First-principles data

ScPd8 (space group I4/mmm, tetragonal) by LDA → DOS within ~0.2 eV of EF 1.097 states/eV per atom
Cd3Cu2O5 (space group Immm) by r²SCAN → DOS within ~0.2 eV of EF 0.238 states/eV per atom
CuZnGa2 (space group Cmcm, orthorhombic), -3% biaxial strain in (010), no Poisson relaxation by r²SCAN → DOS within ~0.2 eV of EF 0.230 states/eV per atom, strain energy 19.45 meV/atom, mean in-plane stress (negative in compression) -7.156 GPa
In2Ga3As2Bi3 (space group Imm2, orthorhombic) by r²SCAN+rVV10 → DOS within ~0.2 eV of EF 0.069 states/eV per atom
BaSrPt2Pb6 (space group Amm2, orthorhombic), lattice fixed to that of BaSrPt2Sn6 by HSE → DOS within ~0.2 eV of EF 0.339 states/eV per atom
CdSnSTe (space group I-4m2, tetragonal) by r²SCAN → DOS within ~0.2 eV of EF 0.172 states/eV per atom
Hf2Co3Ni4 (space group C2/m, monoclinic) by LDA → DOS within ~0.2 eV of EF 0.995 states/eV per atom, spin polarization ratio near the Fermi energy -18.36 %, largest single-site spin moment (m_max) 0.713 μB
CrIn (space group Fd-3m, cubic) by r²SCAN+SOC → DOS within ~0.2 eV of EF 0.455 states/eV per atom, largest single-site spin moment (m_max) 3.912 μB, largest orbital moment magnitude on any atom 0.010 μB
CuGeS3 (space group P2_1/m, monoclinic) by r²SCAN+rVV10 → DOS within ~0.2 eV of EF 0.274 states/eV per atom
MnNi3Te2Se2 (space group Cmm2, orthorhombic) by HSE → DOS within ~0.2 eV of EF 0.324 states/eV per atom
Ni4Zn3 (space group I4/mmm, tetragonal) by BEEF-vdW → DOS within ~0.2 eV of EF 0.913 states/eV per atom
LuCo2Ga2 (space group I4/mmm, tetragonal) by MS2 → DOS within ~0.2 eV of EF 0.504 states/eV per atom
NbNiMo4 (space group Cmmm), on the lattice of NbWMo4 by HSE → DOS within ~0.2 eV of EF 0.784 states/eV per atom, arithmetic mean of the Voigt and Reuss shear moduli 58.45 GPa, Young's modulus E in the Hill approximation 159.4 GPa, VRH Poisson's ratio 0.363, longitudinal sound speed in the polycrystalline material 5.391 km/s, transverse elastic wave velocity in the polycrystal 2.497 km/s
Ga4NSb3 (space group P3m1) by r²SCAN → DOS within ~0.2 eV of EF 0.162 states/eV per atom
Ge2S2SeTe (space group Cm, monoclinic) by LDA → DOS within ~0.2 eV of EF 0.316 states/eV per atom
In2B3N4As (space group Imm2, orthorhombic), +3% isotropic strain within the (001) plane by N12 (remark: doubtful: the k-mesh, or the interpolation on it, may be too coarse) → DOS within ~0.2 eV of EF 0.235 states/eV per atom
CrTiF5 (space group Immm, orthorhombic) by r²SCAN → DOS within ~0.2 eV of EF 0.135 states/eV per atom, spin polarization ratio near the Fermi energy 100 %, largest single-site spin moment (m_max) 3.327 μB
V4Mo3Ru (space group P4/mmm, tetragonal) by WC → DOS within ~0.2 eV of EF 0.625 states/eV per atom
Pt4NiCu5 (space group C2/m) by BEEF-vdW → DOS within ~0.2 eV of EF 0.829 states/eV per atom, spin polarization ratio near the Fermi energy -28.68 %, largest single-site spin moment (m_max) 0.588 μB
CrMo3C2N2 (space group P-6m2, hexagonal) by vdW-DF3-opt2 → DOS within ~0.2 eV of EF 0.377 states/eV per atom
RhPt5 (space group Cmmm, orthorhombic) by GGA-PBEsol → DOS within ~0.2 eV of EF 1.823 states/eV per atom, arithmetic mean of the Voigt and Reuss shear moduli 85.77 GPa, Young's modulus E in the Hill approximation 234.2 GPa, VRH Poisson's ratio 0.365, longitudinal sound speed in the polycrystalline material 4.470 km/s, transverse elastic wave velocity in the polycrystal 2.061 km/s
PdPt6 (space group C2/m, monoclinic) by SOGGA → DOS within ~0.2 eV of EF 1.856 states/eV per atom
EuCo4P3 (space group P4/mmm, tetragonal) by HSE → DOS within ~0.2 eV of EF 0.284 states/eV per atom, spin polarization ratio near the Fermi energy 13.81 %, largest single-site spin moment (m_max) 6.899 μB
Ba2SnIn (space group Cm, monoclinic), -3% uniaxial deformation along [100] by GGA-PBEsol (remark: doubtful: it relaxed to a cell whose proportions differ from the given one's by over 8%) → DOS within ~0.2 eV of EF 0.748 states/eV per atom, average vF 3.331 10⁵ m/s, strain energy 4.335 meV/atom, uniaxial stress (tension positive) -0.995 GPa